a free-standing (01-11) film of 6 cation layers cut from hexagonal (P-3m1) La2O3, indexed on a 3.9 × 3.9 × 6.1 Å cell, 2×1 cell, with 1 H2O taken up on each face per 55 Å² cell by r²SCAN+rVV10 (remark: not checked against measurements) => energy relative to the bulk hexagonal (P-3m1) phase and free H2O at 0 K 122.3 meV per cation